Computed values

According to DFT-r2SCAN, Y3Pd2Ga9 (Immm) has a formation energy of -0.71 eV per atom.

According to DFT-r2SCAN, Ag1 Ba2 F8 (Immm) has a mean Bader basin volume (Ag) of 14.6 Å³, a mean Bader basin volume (Ba) of 22.3 Å³ and a mean Bader basin volume (F) of 13.7 Å³.

According to r²SCAN shifted to the HSE06 gap, Ba1 La1 Li1 O6 Te1 (F$\bar{4}$3m) has a refractive index at long wavelengths of 1.95, an electronic permittivity of 3.82, a refractive index at 589 nm of 1.98, a Abbe number of 45, an onset of direct absorption at 1 per μm of 5.47 eV and a theoretical onset above band gap of 0.13 eV.

According to DFT-r2SCAN, Cu1 Ir1 Sc1 Zr1 (F$\bar{4}$3m) has a formation energy of -0.66 eV per atom.

According to DFT-r2SCAN, Ge1 O4 Rh1 (I4$_1$md) has a states at the Fermi level per eV per atom of its element (Rh 4d) of 0.37, a states at the Fermi level per eV per atom of its element (Ge 4s) of 0.001, a states at the Fermi level per eV per atom of its element (Ge 4p) of 0.004 and a states at the Fermi level per eV per atom of its element (O 2p) of 0.092.

At the r²SCAN+rVV10 shifted to the HSE06 gap level, Ac1 Cs5 O4 (C2/m) shows a refractive index at long wavelengths of 1.97, an electronic permittivity of 3.89, a refractive index at 589 nm of 2.07, a birefringence at long wavelengths of 0.102, a birefringence at 589 nm of 0.139 and an onset of direct absorption at 1 per μm of 3.01 eV.

According to DFT-r2SCAN, Mn1 Ru1 Sc1 (Imma) has an interband ε2 (0.5 eV) of 73, an interband ε2 (0.75 eV) of 49, an interband ε2 (1 eV) of 37, an interband ε2 (1.25 eV) of 34, an interband ε2 (1.5 eV) of 32 and an interband ε2 (2 eV) of 24.

According to DFT-r2SCAN, Ga6 Hf3 V2 (Pmmn) (remark: metallic, and in good metals electrons carry most of the heat) has a bulk over shear modulus of 1.44, a longitudinal sound speed of 4.99 km/s, a transverse sound speed of 2.99 km/s, a mean sound speed of 3.31 km/s, a Debye temperature of 386 K and a minimum lattice thermal conductivity of 0.93 W/(m K).

According to DFT-r2SCAN, Al2 Au2 Ce1 (P4/nmm) has a log moment slope with log volume of 0.55 and a hydrostatic bulk modulus of 101 GPa.

According to r²SCAN+rVV10, Cl8 K1 Np1 Sr2 (Pmmm) has a mean electron effective mass of 24.00 electron masses.

According to DFT-HSE06, CsAlTe3 (P21/c) has a theoretical least direct gap of 2.23 eV, a theoretical band gap with spin-orbit coupling of 1.99 eV and a theoretical least direct gap with spin-orbit coupling of 2.15 eV.

According to DFT-HSE06, Bi1 C1 O3 (R$\bar{3}$m) has a theoretical least direct gap of 2.63 eV, a theoretical band gap with spin-orbit coupling of 2.02 eV and a theoretical least direct gap with spin-orbit coupling of 2.23 eV.

According to DFT-r2SCAN, HfRh2Zn (P4/mmm) has a shear modulus of 84.0 GPa, a Young's modulus of 221 GPa, a Poisson ratio of 0.31, a density of 12.4 g/cm³, a hydrostatic bulk modulus of 199 GPa and a universal anisotropy index of 0.45.

According to DFT-r2SCAN, As2 Au4 Ca1 (R$\bar{3}$m) (remark: metallic, and in good metals electrons carry most of the heat) has a bulk over shear modulus of 5.98, a longitudinal sound speed of 2.82 km/s, a transverse sound speed of 1.04 km/s, a mean sound speed of 1.18 km/s, a Debye temperature of 130 K and a minimum lattice thermal conductivity of 0.37 W/(m K).

According to DFT-r2SCAN, Mn4 Nb1 Rh1 (F$\bar{4}$3m) has a field gradient Vzz (Nb) of -1.58 ×10²¹ V/m², a field gradient's asymmetry (Nb) of 0.00, a quadrupole coupling size (Nb) of 12.2 MHz, a highest NQR line (Nb) of 2.04 MHz, a field gradient Vzz (Mn) of 1.45 ×10²¹ V/m² and a field gradient's asymmetry (Mn) of 0.50.

At the DFT-r2SCAN level, FrLiCm$_2$O$_4$ (Cmcm) shows a volume of 16.8 Å³ per atom.